{"formula": "Sr₂CrNbO₆", "sg": "I4/m, no. 87", "xc": "r²SCAN+rVV10", "average volume per atom [Å³/atom]": 12.1}
{"formula": "Tl₂ThF₆", "sg": "P6̄2m, no. 189", "xc": "r2SCAN", "heat of formation [eV/atom]": -3.35}
{"formula": "CsIO₂", "sg": "Amm2, no. 38", "xc": "r²SCAN+rVV10", "magnetic moment per atom [μB per atom]": 0.00}
{"formula": "Co₂MnF₆", "sg": "Cm, no. 8", "xc": "r²SCAN+U", "maximum atomic magnetic moment μ_max [μB]": 4.25, "magnetisation μ0M [T]": 0.52, "energy change from FM to the most stable non-FM ordering [meV per magnetic atom]": -11.9}
{"formula": "GdTaOs₂", "sg": "Fm3̄m, no. 225", "xc": "r2SCAN", "maximum atomic magnetic moment μ_max [μB]": 7.00, "magnetisation μ0M [T]": 1.16, "absolute spin polarisation at the Fermi level [%]": 3, "energy change from FM to the most stable non-FM ordering [meV per magnetic atom]": 4}
{"formula": "La₁₀Ni₂Sb₅", "sg": "Amm2, no. 38", "case": "nonmagnetic calculation", "xc": "r2SCAN", "density [g cm⁻³]": 6.47, "cohesion energy [eV/atom]": 4.52, "DOS at the Fermi level [per eV per atom]": 0.886}
{"formula": "WMoCl₆", "sg": "P3̄1c, no. 163", "xc": "r²SCAN+U+rVV10", "average volume per atom [Å³/atom]": 24.1}
{"formula": "SrAuBi", "sg": "P6₃mc, no. 186", "xc": "r2SCAN", "density [g cm⁻³]": 8.90, "E_hull (compound itself excluded from the hull) [meV per atom]": 24, "cohesion energy [eV/atom]": 3.32}
{"formula": "RbClF₂", "sg": "P4/mmm, no. 123", "xc": "diffusion Monte Carlo on cohesion (with LDA's fixed nodes, against r²SCAN+rVV10)", "DMC correction to the cohesive energy [eV/atom]": -0.16}
{"formula": "CaLuAlO₄", "sg": "C2/m, no. 12", "xc": "r2SCAN", "average volume per atom [Å³/atom]": 11.0}
{"formula": "CuSi2P3", "sg": "Imm2", "xc": "r2SCAN", "heat of formation [eV/atom]": -0.27}
{"formula": "Cu2MnSn", "sg": "Fm-3m", "xc": "PBE", "magnetic moment per atom [μB per atom]": 0.98, "experimental value": "saturation moment per atom = 1.03 μB (Heusler, 0 K)"}